DFT results

Task: estimate the PBEsol on HSE06 geometries result for the oxygen-gallium pair (O_i–Ga_Al) in α-Al2O3 (charge -1, spin 1/2, about C1 symmetry, nucleus: Al with 6 O at 1.84 to 2.04 Å, 2.73 Å from the atom with the most spin) (remark: this charge is never the stable one).
Answer: ²⁷Al CQ -7.30 MHz and spin density integrated over the atom's Voronoi cell -0.004 electrons

Task: estimate the PBEsol on HSE06 geometries result for the nitrogen-boron pair (N_i–B_Al) in w-AlN (charge 0, spin 1/2, about Cs symmetry, nucleus: Al with 5 N at 1.92 to 2.07 Å, 2.07 Å from the atom with the most spin).
Answer: ²⁷Al CQ 1.86 MHz and spin density integrated over the atom's Voronoi cell -0.001 electrons